Crystal  Symmetry  Theory  Result
orthorhombic Zr2ZnIn3 intermetallic  Cmmm  DFT-r2SCAN  ρ 7.85 g cm⁻³; decomposition energy ΔE_d (compound minus competing phases) 3 meV/atom; cohesive energy E_c 3.73 eV per atom; electronic DOS g(E_F) 0.42 per eV per atom
monoclinic bismuth indium telluride (Bi2In2Te5)  Cm  HSEsol  ρ 7.21 g cm⁻³; decomposition energy ΔE_d (compound minus competing phases) 67 meV/atom
orthorhombic Sc2Se2S  Fddd  r2SCAN+rVV10  ρ 4.07 g cm⁻³; decomposition energy ΔE_d (compound minus competing phases) 4 meV/atom; cohesive energy E_c 5.43 eV per atom
hexagonal zirconium aluminum nitride (Zr5Al3N)  P63/mcm  DFT (LDA)  ρ 5.82 g cm⁻³; decomposition energy ΔE_d (compound minus competing phases) 42 meV/atom; electronic DOS g(E_F) 0.60 per eV per atom